DFT results

With DFT-r2SCAN, we obtain for Ru₅Pt (space group #38) a mean Bader charge (Ru) of 0.09 e and a mean Bader charge (Pt) of -0.46 e. Calculations on CuCdF5 (space group P-1) with DFT-r2SCAN yield a net moment of 0.0 μB/atom. With DFT-r2SCAN, we obtain for Bi₂MgMnS₄Cl₂ (space group #12) a field gradient Vzz (Cl) of -4.87 ×10²¹ V/m², a field gradient's asymmetry (Cl) of 0.66, a quadrupole coupling size (Cl) of 9.63 MHz and a highest NQR line (Cl) of 5.15 MHz. Calculations on Rb₅CoO₂Se (space group #123) with r²SCAN+rVV10 yield a quadrupole coupling size (O) of 0.515 MHz, a highest NQR line (O) of 0.155 MHz, a field gradient Vzz (Se) of -1.28 ×10²¹ V/m² and a field gradient's asymmetry (Se) of 0.00. Calculations on V3Co4Ga (space group P4/mmm) with DFT-r2SCAN yield a log moment slope with log volume of 0.58 and a hydrostatic bulk modulus of 207 GPa. Calculations on CaNiPd2Ga4 (space group R-3m) with DFT-r2SCAN yield a mean Bader charge (Ca) of 1.40 e, a mean Bader charge (Ni) of -0.29 e, a mean Bader charge (Pd) of -0.86 e and a mean Bader charge (Ga) of 0.15 e. Calculations on Hg₃TeS₂F₆ (space group #164) with r²SCAN+rVV10 yield a mean Bader basin volume (Hg) of 27.8 Å³, a mean Bader basin volume (Te) of 13.0 Å³, a mean Bader basin volume (S) of 25.7 Å³ and a mean Bader basin volume (F) of 15.8 Å³. Calculations on Fe₂VBr₈ (space group #12) with r²SCAN+U+rVV10 yield a Neel temperature of 140 K, a mean field temperature of 501 K, a Curie Weiss temperature of -454 K, a magnon bandwidth of 102 meV, a fastest magnon speed of 8.5 km/s and a slowest magnon speed of 3.0 km/s. With r²SCAN+rVV10, we obtain for C₁₄H₁₂CoF₂O₆ (space group #14) a hole mass (along b) of 8.3 m_e and a hole mass (along c) of 9.3 m_e. Calculations on SrBiCuS₃ (space group #62) with DFT-r2SCAN yield a bulk over shear modulus of 1.80, a longitudinal sound speed of 4.01 km/s, a transverse sound speed of 2.26 km/s, a mean sound speed of 2.52 km/s, a Debye temperature of 266 K and a minimum lattice thermal conductivity of 0.60 W/(m K). Calculations on MnPd5Ge (space group P4/mmm) with DFT-r2SCAN (remark: metallic, and in good metals electrons carry most of the heat) yield a bulk over shear modulus of 2.73, a longitudinal sound speed of 4.82 km/s, a transverse sound speed of 2.39 km/s, a mean sound speed of 2.69 km/s, a Debye temperature of 321 K and a minimum lattice thermal conductivity of 0.86 W/(m K). With DFT-r2SCAN, we obtain for Ca₆Pd₅Au (space group #71) a reflectance (450 nm) of 52 %, a reflectance (550 nm) of 67 %, a reflectance (633 nm) of 75 % and a reflectance (650 nm) of 76 %. Calculations on La₃Ir₂Pd₂Sn₄ (space group #71) with DFT-r2SCAN yield a states at the Fermi level of 0.54 per eV per atom. With r²SCAN + spin-orbit coupling, we obtain for Ba₂La₂O₅ (space group #62) a valence spin splitting of 0.00 meV, a valence spin splitting coefficient α of 0.00 eV Å, a conduction spin splitting of 0.00 meV and a conduction spin splitting coefficient α of 0.00 eV Å. With r²SCAN+rVV10, we obtain for Sr₂Y₂Bi₂P (space group #139) a bulk modulus of 46 GPa. Calculations on Ca₂YAg₉ (space group #166) with DFT-r2SCAN yield a mean Bader basin volume (Ca) of 15.0 Å³, a mean Bader basin volume (Y) of 19.0 Å³ and a mean Bader basin volume (Ag) of 22.6 Å³. With DFT-r2SCAN, we obtain for YNi₃CuAl (space group #10) a unscreened plasma energy of free electrons of 4.67 eV, a least unscreened plasma energy over polarisations of 4.20 eV, a lowest plasmon of 14.06 eV, a plasmonic quality −ε1/ε2 at 633 nm of 0.46, a sunlight absorbed by an opaque piece of 34 % and a daylight through a 10 nm film of 28 %. Calculations on Cs3ScNp2S6 (space group C2/m) with r²SCAN+rVV10 shifted to the HSE06 gap yield a refractive index at 589 nm (perpendicular to the ab plane) of 2.33, a refractive index at 589 nm (along b) of 2.67 and a refractive index at 589 nm (along a) of 2.73. With DFT-r2SCAN, we obtain for Ca₂MgAu₃Ge₄ (space group #115) an interband ε2 (3 eV) of 12 and an interband ε2 (5 eV) of 6.5. Calculations on BaPdIn2Ge (space group I4mm) with DFT-r2SCAN yield a permittivity at 633 nm (ε1) of 2.9 and a permittivity at 633 nm (ε2) of 22. With DFT-r2SCAN, we obtain for NaPt2Se3 (space group P63mc) a mean Bader basin volume (Na) of 10.5 Å³, a mean Bader basin volume (Pt) of 22.6 Å³ and a mean Bader basin volume (Se) of 27.3 Å³. Calculations on RbPbNbS4 (space group P21/m) with DFT-HSE06 yield a calculated least direct gap of 3.11 eV, a calculated band gap with spin-orbit coupling of 2.76 eV and a calculated least direct gap with spin-orbit coupling of 2.91 eV. Calculations on RbTlCaBr4 (space group I4mm) with r²SCAN+rVV10 yield a mean Bader charge (Rb) of 0.87 e, a mean Bader charge (Tl) of 0.75 e, a mean Bader charge (Ca) of 1.53 e and a mean Bader charge (Br) of -0.79 e. With r²SCAN+rVV10, we obtain for Ni(N₂H₄)₃(NO₃)₂ (space group #165) a net moment of 0.0 μB/atom.